1. L12 Ni3Fe, titanium on the iron site, Ti doping level: 25%: DFT (PBEsol) density of electronic states g(E) within roughly 0.4 eV on either side of the Fermi level 0.811 states/eV per atom, spin polarization near the Fermi level -42.40 %, net spin magnetic moment per cell 14.45 μB, maximum atom-resolved spin moment 2.948 μB
2. NbPt6Ni2 in C2/m, (100) surface, 22.0 Å film: DFT (PBEsol) calculated band gap 0.00 eV
3. Ta4PtNi in P4/mcc, #124, (101) face, 7.8 Å thick: hybrid DFT (HSE06) (remark: doubtful: it includes the strain energy of another functional's geometry) specific surface energy 2.83 J/m2
4. Cs2KCdF6 in C2/m, #12, neutral interstitial cadmium, 30 atoms per supercell, pure elements as reference: DFT (r2SCAN) energy of formation -4.45 eV
5. PtAlO4 in I41md, F substituting for O (next to 2 Al and 1 Pt), 1 in 16: r2SCAN+D3(BJ) density of electronic states g(E) within roughly 0.4 eV on either side of the Fermi level 0.404 states/eV per atom
6. Pt2Cu in Cmcm, (001) surface, 9.7 Å film: hybrid DFT (HSE06) (remark: doubtful: it includes the strain energy of another functional's geometry) specific surface energy 2.01 J/m2
7. In2Si2P3Br3, freestanding sheet: hybrid DFT (HSE06) (remark: doubtful) conduction band minimum below the vacuum level 3.82 eV
8. Mg4Cu2Zn in R-3m, #166, (0001) face, 7.0 Å thick: DFT (r2SCAN) mean nearest-neighbor separation 2.694 Å, extent of the slab's atomic coordinates along the surface normal 5.494 Å, minimum atomic pair distance r_min 2.653 Å
9. silver(I) arsenate (Ag3AsO4) in P-43n, #218, tantalum on the arsenic site, Ta doping level: 12.5%: TM density of electronic states g(E) within roughly 0.4 eV on either side of the Fermi level 0.302 states/eV per atom
10. sulphur trioxide (SO3) in P21/c, #14, hydrogen on the oxygen site (site 1 of 3), 1 out of 24: HISS calculated largest energy gap near the Fermi level 3.784 eV, calculated E_LUMO − E_HOMO 3.537 eV, net spin magnetic moment per cell 1 μB, maximum atom-resolved spin moment 0.196 μB
11. Y5Co2Si in Fmmm, Zn substituting for Co (site 1 of 2), 1 in 8: AM05 (remark: doubtful: it includes the strain energy of another functional's geometry) substitutional energy -0.30 eV
12. Zr3Pd5 in P4/mmm, #123: DFT (PBEsol) (remark: without LO-TO splitting) highest-frequency Γ mode without LO–TO splitting 221 cm⁻¹